Calculated properties

compound & space group & case & theory & remark & result \\
\hline
hexagonal MoP & P-6m2 & C trapped at a vacancy of Mo, C coordinated by 3 P and 1 Mo & r²SCAN & not checked against measurements & vacancy trapping energy of interstitial carbon neglecting zero-point energy (positive when trapping is favorable) 1.76 eV; ZPE-corrected binding energy of interstitial carbon to the vacancy (positive for attraction) 1.72 eV \\
tetragonal AlTiN2 & I4_1/amd & C trapped at a vacancy of Ti, C–N coordination 1, one Al on the Ti sublattice, N host atoms displaced off their sites & RPBE on rescaled r²SCAN geometries & not checked against measurements; a site further from the vacancy may bind it more; the lone vacancy reconstructs, with one Al atom moved from its own site to a site of Ti & vacancy trapping energy of interstitial carbon neglecting zero-point energy (positive when trapping is favorable) 0.05 eV; E_b(C–vacancy) for interstitial C (positive = bound, incl. r²SCAN ZPE) 0.05 eV \\